Calculated properties

AM05 gives orthorhombic Y2PdCdAl4 (Amm2) a DOS near EF (about ±0.2 eV) of 0.397 states/eV per atom.

r²SCAN+D3(BJ) gives triclinic Hf2SnSTeSe4 (P1) (remark: doubtful: it relaxed to a cell whose proportions differ from the given one's by over 8%) a heat of formation of -1.09 eV atom⁻¹.